Simulation summary

monoclinic Al₂Ga₃NP₄ (Cm, #8) / hybrid DFT (HSE06) / computed widest DOS gap near the Fermi level E_F: 0.463 eV / computed E_LUMO − E_HOMO: 0.463 eV
InGaS2 (P-3m1), under +0.75% of biaxial strain in the (0001) plane / PBE+D3 / computed widest DOS gap near the Fermi level E_F: 0.849 eV / computed E_LUMO − E_HOMO: 0.849 eV